1. Br2ClHTl4 (P2/m, no. 10): PET-OMAD-S (machine-learned potential) volume 29.9 Å³/atom
2. GeO5PbTi (C2/c, no. 15): DFT (PBEsol) volume 12.9 Å³/atom